DFT results

Formula & System & Theory & Remark & Reacting H-O distance at the transition state (shorter of two) [Å] & Reacting H-O distance at the transition state (longer of two) [Å] & Reacting Si-O distance at the transition state (shorter of two) [Å] & Reacting Si-O distance at the transition state (longer of two) [Å] \\
\hline
amorphous SiO$_2$ surface bearing 4.1 OH groups per nm² & reaction OH* + Si(OH)(OtBu)3 → C12H27O4Si* + H2O (Si(OH)(OtBu)3 = tris(tert-butoxy)(hydroxy)silane) at a full inhibitor layer of (dimethylamino)trimethylsilane (bound by SiMe3(NMe2) + H* → SiC3H9* + C2H7N; 2.8 per nm²), 1.45 nm² surface unit cell & r2SCAN+rVV10 & one patch of a glass that a learned potential made; the slab has a lower form & 1.04 & 1.47 & 1.78 & 2.02 \\